Calculated properties

BeSe (P63/mmc) by RPA@r²SCAN -> E − EZB 559.6 meV atom⁻¹
N2Ti3 (R3m), on the lattice of Hf3N2 by M11-L -> density of states N(E) averaged over approximately EF ± 0.2 eV 0.733 states/eV per atom
AgCu2Ir2 (C2/m) by DFT-PBEsol (remark: doubtful: it relaxed to a cell whose proportions differ from the given one's by over 8%) -> K0 218 GPa
NiAs-type ScTe (P6_3/mmc) by DFT-r2SCAN (remark: without LO-TO splitting) -> ω_max(Γ) 212 1/cm
Ga4PAs2Sb (P-4m2) by PET-OMAD-S (machine-learned potential) -> formation energy from the elements -0.3 eV per atom
Nb5Sn2W (P-4m2) by DFT-HSE06 (remark: doubtful: it includes the strain energy of another functional's geometry) -> formation energy from the elements -0.2 eV per atom
CdSe5Zn4 (I-4m2), on the lattice of MgZn4Se5 by DFT-HSE06 -> ⟨dNN⟩ 2.475 Å, average nearest-neighbor distance at the 4-coordinate Cd site 2.617 Å
ScTeZr (P4/nmm) by DFT-r2SCAN -> phonon-limited in-plane resistivity ρab at 300 K 22.18 uOhm cm, ρc (phonon-limited, 300 K) 76.64 uOhm cm, electron-phonon coupling parameter 0.424, electron mean free path λ (300 K) 6.601 nm
HfRh2Zn (Pmmm) by DFT-HSE06 (remark: without LO-TO splitting) -> ω_max(Γ) 210 1/cm
CrF6InPb (P3) by DFT (LDA) -> formation energy from the elements -2.4 eV per atom
CGaHfTa (P-3m1) by DFT-r2SCAN -> phonon-limited in-plane resistivity ρab at 300 K 31.97 uOhm cm, ρc (phonon-limited, 300 K) 44.66 uOhm cm, electron-phonon coupling parameter 0.375, electron mean free path λ (300 K) 7.225 nm
CCrFe2Sn (P4/mmm), -1.5% uniaxial strain along [001] by PBEsol+DMFT -> largest screened d-shell local moment in the paramagnetic phase 1.191 μ_B, max. instantaneous d moment 2.240 μ_B, quasiparticle mass enhancement 2.974